Simulation summary

Task: estimate the HISS result for an As vacancy with added O near the interface of Al2O3 on As-terminated GaAs(001) (0.7 Å into the GaAs from interface 1, the upper As-terminated (001) face of GaAs against Al2O3) (remark: one site in one model; a metastable level in HSE06; the same calculation in HSE06 missed its lab check).
Answer: defect transition level (0/-1) above E_V of GaAs 0.47 eV